Calculated properties

AlIn₄N₂As₃ (space group Cm, no. 8), In-site Si (next to 4 As), 1 in 12 / vdW-DF-cx / density of states within about 0.4 eV of the Fermi level: 0.115 states/eV per atom
Sc2VPt9 (space group P4/mmm) / TASK / density of states within about 0.4 eV of the Fermi level: 0.632 states/eV per atom / spin polarisation near the Fermi level: 28.58 %